non-crystalline In-Zn oxide of metal composition In:Zn = 5:1, In atom (bonded to 5 O at 2.02 to 2.31 Å), sample 7, generated by quenching, no defect introduced by r²SCAN with semicore states (remark: such values missed their lab check, which had only other elements; a learned potential made the glass) → quadrupole coupling constant C_Q of ¹¹⁵In -178 MHz
AlIr [Pm-3m], brittle cleavage parallel to the (111) crystallographic plane, cleaved with a step, in-plane cell dimensions 4.23 × 7.33 Å by r²SCAN+rVV10 on r²SCAN geometries (remark: not checked against measurements; r2SCAN probably overstates the clean faces' magnetism) → Griffith work of fracture after relaxation (both fracture surfaces together, lowest-energy structure identified by r2SCAN) 5.60 J/m²
HCl-covered tetragonal SrTiO3(001), TiO2-terminated, at 2.5 HCl per nm², starting from the bare surface, removal of one surface atom as H2O(g), 1.21 nm² slab cell by r²SCAN+rVV10 (remark: not checked against measurements; an upper bound) → energy cost of removal at the easiest site found, with any ligands abstracted from the surface 1.60 eV
heavily vanadium-doped germanium (Fd-3m, 3.12% of sites substituted, 1.4×10²¹ cm⁻³), periodically repeated neutral dopants, lattice constants fixed at the undoped r2SCAN values, no SOC, L-point conduction band edge by LAK on r²SCAN geometries (remark: not checked against measurements) → E_VBM − EF 0.282 eV, EC − EF 1.337 eV
attack by H2O2, with retention of its O–O bond, that ruptures the Sn–O bond of a Sn(OH)-OSnOH cluster representing SnO in aqueous medium, 3 additional explicit waters, etchant concentration 1 mol/L, via initial coordination of the entering group to the metal by PBE0-D3(BJ)/SMD//B3LYP-D4 (remark: this method missed its lab check; the change with temperature is unreliable; the metal has fewer neighbors than in many solids, so may react far more easily than its film; the metal may hold too few waters; ωB97M-V's barriers on metals are below measured ones; forms with a further bridge, which can be much lower, were left out) → log10 k (Eyring, per bond, k in s⁻¹, 80 °C, 1 M etchant) 7.3
monoclinic zirconium(IV) oxide [P21/c], vanadium-for-Zr substitution, spin magnetic moments of 1 and 2 μB in charge states 0 and -1, respectively by HISS (remark: the carrier changes its orbital on the way; the host also self-traps holes; from an extrapolated curve; such barriers missed their lab check, and real ones can be far lower) → Eb,p (classical, CC diagram, q = -1 before capture) 0.77 eV
TaSi2 [P6222], O migration by the interstitial mechanism by r2SCAN (remark: not checked against measurements; reaching this path from the most stable site may cost more; by separate channels that join only at a higher energy) → migration energy Em within the (001) plane excluding ZPE 0.46 eV, energy barrier to diffusion parallel to the (001) plane including zero-point vibrational energy 0.45 eV
layered hexagonal AlN co-doped with 12.5 cat% Sr and 12.5 cat% Ge, held flat, cell and ions relaxed to zero stress, single Al36Sr6Ge6N48 SQS cell by LDA (remark: not checked against measurements) → total energy relative to the wurtzite structure 292.1 meV per formula unit